First-principles data

HSE06 run on Sc4SiSe3 in I4/mmm, tetragonal, -2% uniaxial deformation along [100] finished: calculated Eg = 0.00 eV
PBEsol run on CdZn3Ca2Se4Te2 in P1, triclinic finished: vt (polycrystal) = 1.815 km s⁻¹, Debye temperature ΘD from the average sound velocity = 204.5 K
LDA run on GaAlPSb in Pmc21 (remark: doubtful: the gap is so narrow that the bands may be inverted) finished: effective mass of electrons = 0.13 m_e
r²SCAN+SOC run on Zn3VNb2Ti6 in Cmmm, orthorhombic, +1.2% biaxial strain parallel to (001) finished: calculated Eg = 0.00 eV
AM05 run on CuCo3Mo2 in R-3m, rhombohedral finished: magnetic moment = 0.30 Bohr magnetons per atom
r2SCAN run on ordered Sc0.875Ga0.125N in Cmmm, orthorhombic, constrained to the Sc7InN8 lattice finished: mean NN distance = 2.252 Å, average distance from the Ga site to its 6 nearest neighbors = 2.251 Å
r2SCAN run on YCdRbF6 in P312, trigonal, constrained to the RbCdBiF6 lattice finished: mean NN distance = 2.278 Å, average distance from the Y site to its 6 nearest neighbors = 2.192 Å
PBEsol run on SnInLaSr in F-43m, cubic finished: near-Fermi-level density of states (DOS, window half-width ≈ 0.2 eV) = 0.668 states/eV per atom, average band velocity magnitude at EF = 5.367 10⁵ m/s, Hill-averaged shear modulus GH = 18.97 GPa, Hill-averaged Young's modulus = 49.78 GPa, elastic stiffness constant C11 = 53.27 GPa, elastic stiffness constant C12 = 39.60 GPa
r2SCAN run on SnCuAu2 in R3m, rhombohedral finished: near-Fermi-level density of states (DOS, window half-width ≈ 0.2 eV) = 0.329 states/eV per atom, average band velocity magnitude at EF = 10.10 10⁵ m/s, ħω_p (directional average) = 7.372 eV, bare in-plane plasma frequency ωp,ab = 7.530 eV, Drude plasma energy ħω_p along the c axis = 7.047 eV, ⟨ρλ⟩ (orientational average) = 10.40 10⁻¹⁶ Ω m²
PBEsol run on Ga5IrSc in P4/mmm, tetragonal finished: wavenumber of the lowest-lying optical phonon at the Brillouin zone centre (negative if imaginary) = 87.08 cm^-1
vdW-DF2 run on InRuZr2 in P4/mmm, tetragonal, P = 16 GPa finished: V/N = 19.2 Å³/atom
HSE06 run on LaBa3O4 in C2/m, monoclinic (remark: without LO-TO splitting) finished: highest optical phonon frequency at Γ = 364 cm^-1
PBEsol run on InSc2Ag in P4/mmm, tetragonal finished: elastic stiffness constant C33 = 96.89 GPa, elastic stiffness constant C44 = 59.01 GPa, Poisson's ratio (Voigt–Reuss–Hill average) = 0.331, polycrystalline P-wave velocity = 4.458 km s⁻¹, vt (polycrystal) = 2.240 km s⁻¹, Debye temperature ΘD from the average sound velocity = 272.6 K
PET-OMat-S (machine-learned potential) run on SnMgPb2Te4 in P4mm, tetragonal finished: formation energy per atom = -0.46 eV per atom
MACE-MPA-0 (machine-learned potential) run on Ru3Zr2Hf in P4/mmm, tetragonal, -1.5% uniaxial deformation along [001] finished: V/N = 17.3 Å³/atom
rSCAN run on Li3BiSe3S in Cm finished: calculated Eg (direct) = 1.055 eV